DFT-LDA predicts that galenobismutite (PbBi2S4) has an elastic stiffness c33 of 95.6 GPa, an elastic stiffness c44 of 41.0 GPa and an elastic stiffness c66 of 29.3 GPa.
B3LYP predicts that Mn5Si3-type Y5Si3 has a volume of 25 Å³ per atom.
revTPSS predicts that hexagonal Bi2Ge3O9 (P63/m, No. 176) has a heat of formation of -1.5 eV per atom.
r2SCAN, corrected for spin-orbit coupling predicts that hexagonal LiBa4Ta3O12 (P63mc, No. 186) has a theoretical direct band gap of 3.63 eV.